First-principles data

| crystal | symmetry | theory | result |
|---|---|---|---|
| C14 TaMn₂ | - | r2SCAN+D3 | μ_spin(Ta) 0.01 μB; μ_spin(Mn) 2.64 μB |
| C15 TaV₂ | - | vdW-DF-cx | μ_spin(Ta) 0.00 μB; μ_spin(V) 0.00 μB |
| TaFe2 | P63/mmc | revPBE | μ_spin(Ta) 0.13 μB; μ_spin(Fe) 1.68 μB |